First-principles data

| Crystal | Symmetry | System | Method | Remark | Result |
|---|---|---|---|---|---|
| gas-phase dissociative attachment (e + HfCl$_{3}$(OH) → OH⁻ + HfCl$_{3}$) | - | - | B2GP-PLYP-D3(BJ)//ωB97X-D3(BJ) | not checked against measurements | thermochemical threshold at 0 K 4.07 eV |
| W(OH)Cl$_{4}$* → WOCl$_{4}$* + H* on W(110) | - | - | r2SCAN+rVV10//rev-vdW-DF2 | the same calculation in rev-vdW-DF2 missed its lab check | activation energy from the adsorbed reactant 0.81 eV |
| CH$_{3}$O adsorbed on Mo(110) | - | periodic surface cell of 1.12 square nanometres | RPBE//rev-vdW-DF2 | the surface itself rearranges; at best metastable in rev-vdW-DF2; a forced packing, past saturation | average formation energy per adsorbate at a coverage of 13.4 nm⁻², relative to gas-phase CH$_{4}$, H$_{2}$O and H$_{2}$ 1.93 eV |
| oxygen vacancy with incorporated hydrogen near the interface between amorphous Al$_{2}$O$_{3}$ and the amorphous InGa$_{3}$Zn$_{2}$O$_{8}$ beneath it | - | 5.2 Å into the a-Al$_{2}$O$_{3}$ from interface 1 | DFT (r2SCAN) | one site in one model; a lower structure may be missing; the passivant doesn't stay bonded at the defect; not checked against measurements | ΔE of the passivation reaction with H$_{2}$ molecules as reference, E$_{F}$ = midgap of a-InGa$_{3}$Zn$_{2}$O$_{8}$ (ΔE < 0 exothermic) -1.32 eV |
| gas-phase dissociation MgCl(NEt2)⁺ → MgCl⁺ + NEt2 | - | - | ωB97M-V//ωB97X-D3(BJ) | not checked against measurements | dissociation energy at 0 K 3.28 eV |
| the reaction HfHNCl* → HfHN* + Cl* on Hf/N-terminated HfN(100) | - | - | rev-vdW-DF2 | the program warned about an electronic state | TS Hf···Cl distance (bond cleavage) 4.05 Å; ν‡ (magnitude of the imaginary frequency, fixed slab) 29 cm⁻¹; q$_{Bader}$(ads) at the TS -1.28 e; ZPE correction to E$_{a}$,fwd -0.01 eV |
| β-Ga$_{2}$O$_{3}$:Al (C2/m, [Al] = 6.3×10²⁰ cm⁻³, on 1.67% of Ga sites) | - | periodic array of neutral dopants, site beside 6 O, at the undoped r2SCAN lattice, site symmetry m | DFT (r2SCAN) | not checked against measurements; another form is close in energy, and other methods may prefer it | lattice strain along a if the cell were freed -0.077 %; lattice strain along b if the cell were freed -0.093 %; lattice strain normal to a and b if the cell were freed -0.060 %; dopant-induced linear strain normalized to dopant density -1.21 Å^3; calculated lattice-strain component of ΔE$_{g}$ upon doping 0.018 eV |
| LaScO$_{3}$ in its perovskite form | - | (001) film coherently strained by -2% in plane, P21/m, pseudocubic frame with a ≤ b, monodomain at 0 K and fixed strain | r2SCAN+rVV10 with PBEsol's Born charges and ε∞ | not checked against measurements | average static permittivity ⟨ε$_{s}$⟩ 27.8; out-of-plane static dielectric constant 32.1; static ε$_{r}$ (E ∥ a) 25.0; b-axis static dielectric constant 26.4; static relative permittivity along the c axis 32.0 |
| oxygen vacancy with incorporated fluorine near the interface between amorphous HfO$_{2}$ and the amorphous InGa$_{3}$Zn$_{2}$O$_{8}$ beneath it | - | 2.5 Å into the a-InGa$_{3}$Zn$_{2}$O$_{8}$ from interface 1 | hybrid DFT (HSE06) | one site in one model; shallow levels aren't counted | stable charge state q for any E$_{F}$ in the a-InGa$_{3}$Zn$_{2}$O$_{8}$ gap 1 e |
| face-centered cubic elemental rhodium | - | diffusion of the Cu$_{\mathrm{Rh}}$-V$_{\mathrm{Rh}}$ complex, path: the lowest for long-range travel | DFT (PBEsol) | - | migration barrier 1.75 eV |
| diamond cubic elemental silicon | Fd$\bar{3}$m | divacancy (V$_{\mathrm{Si}}$–V$_{\mathrm{Si}}$), lowest-energy structure taken separately for each charge | DD-r2SCAN | the spin is unsure | lowest principal elastic dipole moment at charge 0 (positive sign: defect expands the lattice) -40.0 eV; median of the three elastic dipole tensor eigenvalues for the defect with charge 0 (positive when the crystal tends to expand) -5.6 eV; maximum eigenvalue of the elastic dipole tensor P$_{ij}$ for q = 0 (positive = expansive) -3.5 eV |
| N_O in amorphous In-Ga-Zn-O (In:Ga:Zn = 1:3:2) | - | O site, original bond lengths Ga–O 1.79 Å, Zn–O 1.94 and 2.10 Å, In–O 2.41 Å, E$_{F}$ at the CBM, referenced to ½N$_{2}$ and ½O$_{2}$ | DD-PBE0 | a learned potential made the glass; not checked against measurements, and a related check on crystals missed; one site in one model; includes a lasting rearrangement of the glass | formation energy in charge state +1 6.25 eV |